DFT results

PBE0-D3(BJ)//ωB97X-D3(BJ) predicts that the gas-phase ion-pair process e⁻ + CoO(OH)2 → CoO(OH)⁺ + OH⁻ + e⁻ (remark: not checked against measurements; a ground state's spin is unsure) has a thermochemical onset at 0 K of 10.90 eV. transition-state theory on rev-vdW-DF2//r²SCAN+rVV10 gives the reaction RuO3(OH)* + H2 → (RuO3(OH)·H2)* (with its H-H bond parted) on amorphous Al2O3 with 7.2 OH per nm², carrying the product of O-H* + RuO4 → O-RuO3(OH)* (1.11 nm² cell, gas at 10 Pa) (remark: not checked against measurements; one patch of a glass that a learned potential made; the slab has a lower form) an Arrhenius activation energy E_a with the adsorbed state as initial state, T = 250 °C of 0.14 eV, a log10 of the first-order rate constant for reaction of the adsorbed species, in s⁻¹, at 250 °C of 9.8, a lg(k_rev/s⁻¹), T = 250 °C of -14.6 and a log10 of the reaction probability per surface collision at 250 °C of -3.1. PBEsol + Boltzmann transport with a constant mean free path gives hexagonal Au4In6K [P-6m2] (r2SCAN structure) (remark: not checked against measurements) a transverse orbital magnetoresistance Δρ/ρ at Bλ = 100 T nm (averaged over three axes) of 4.2 %, a transverse orbital magnetoresistance Δρ/ρ at Bλ = 1000 T nm (averaged over three axes) of 85 %, a longitudinal orbital magnetoresistance Δρ/ρ at Bℓ = 100 T nm, averaged over three axes of 1.6 % and a longitudinal orbital magnetoresistance Δρ/ρ at Bℓ = 1000 T nm, averaged over three axes of 23 %. r²SCAN + a Boltzmann size-effect model predicts that CaF2-type Ga2Pt ((110) top surface, current along [1-10], single crystal with fully diffuse surfaces) (remark: not checked against measurements; its bulk resistivity comes from a calculation that missed its lab check) has a resistivity of a 5 nm wide square wire at 295 K of 27.6 μΩ·cm, a resistivity of a 10 nm wide square wire at 295 K of 18.7 μΩ·cm and a resistivity of a 20 nm wide square wire at 295 K of 14.4 μΩ·cm. ωB97M-V/C-PCM//B3LYP-D4 predicts that the conversion of H2O and SiH(SiH3)(OSiH3)2 to Si(OH)(SiH3)(OSiH3)2 and H2 in an aqueous medium (undissociated molecules at 1 mol/L in pure water, no explicit solvent) (remark: checked against only a few measurements) has a Gibbs free energy change for the reaction at 25 °C of -98.9 kJ mol⁻¹. DD-PBE0 gives F on O's site in amorphous In-Ga-Zn oxide (In:Ga:Zn = 2:1:1) (at an O site originally bonded to Zn at 1.99 Å, Zn at 2.02 Å, In at 2.15 Å, In at 2.17 Å, Fermi level at the conduction band minimum, against ½F2 and ½O2) (remark: a learned potential made the glass; not checked against measurements; one site in one model; includes a lasting rearrangement of the glass) an E_form, charge state -1 of -0.67 eV. r²SCAN+rVV10 predicts that Au_2 on single-layer WSe2 (unreacted with the surface) (remark: this method missed its lab check) has an energy of the heaped or upright form less the flat-lying form of -0.35 eV. harmonic transition-state theory on r²SCAN+rVV10//rev-vdW-DF2 gives SiClN(CH3)2* dissociation to N(CH3)2* + SiCl* over the Ru/Si-terminated CsCl-type RuSi(110) slab (remark: the same calculation in rev-vdW-DF2 missed its lab check on barriers) a log10 k_f(200 °C) in s⁻¹ of 1.8, a log10 k_f(300 °C) in s⁻¹ of 3.9, a log10 k_f(400 °C) in s⁻¹ of 5.3 and a lg(k_rev/s⁻¹) at 300 °C, site-normalised, unit coverages of 11.2.